compound & system & method & remark & intensity-weighted ⟨ν̃_harm⟩ [cm-1] & harmonic frequency of the deuterated isotopologue (D replacing H) [cm-1] \\
\hline
α-cristobalite SiO2(101) with a surface NH2 density of 4.9 nm⁻² & band of the symmetric N-H stretch of weakly hydrogen-bonded NH2 bonded to Si (2 modes per cell) at the reacting site after the step N-H* + HfCl4 → N-HfCl3* + HCl, slab model with a cell area of 1.6 nm² & r2SCAN+rVV10 & such values missed their lab check in r2SCAN+rVV10; one of several forms of this termination; the product may have lower forms & 3467 & 2513 \\